Calculated properties

When Kr (Im-3m, cubic) is calculated with LDA (VWN) (remark: doubtful: it includes the strain energy of another functional's geometry), the E − E_hcp is 0.49 meV atom⁻¹.